Simulation summary

AlGa3Te3Se in Cm / rev-vdW-DF2 (remark: doubtful: it relaxed to a cell whose proportions differ from the given one's by over 8%) / formation energy -0.41 eV/atom
YGaN2 in P-3m1 / MACE-MPA-0 (machine-learned potential) / lowest optical phonon at the zone centre (negative if imaginary) -191.6 cm⁻¹
trigonal Ru3Cu2Co7 in P3m1, trigonal, on the lattice of Ru3Al2Co7 / BEEF-vdW / density of states within about 0.4 eV of the Fermi level 1.029 states/eV per atom / spin polarisation near the Fermi level -32.39 % / largest spin moment on one atom 1.667 μB
monoclinic BaCdTiSe4 in P21/m, monoclinic, +2% biaxial strain in the (100) plane / GLLB-SC / computed smallest direct gap 2.756 eV
trigonal Li2TeCl6 in P-31m, trigonal, +4.5% uniaxial strain along [1-100] / DSH / computed smallest direct gap 4.460 eV
cubic YGaO3 in Pm-3m, cubic / MACE-MPA-0 (machine-learned potential) / lowest optical phonon at the zone centre (negative if imaginary) -154.9 cm⁻¹
monoclinic InSb3S2Te4 in Pm, monoclinic, +1% biaxial strain in the (001) plane / HSE06+D3 / computed smallest direct gap 1.079 eV / energy relative to the unstrained cell 1.225 meV/atom / mean in-plane stress, positive in tension 0.663 GPa
rhombohedral NiMoF6 in R-3, rhombohedral / DFT (r2SCAN) (remark: doubtful: two programs disagree under PBEsol) / lattice constant a 5.006 Å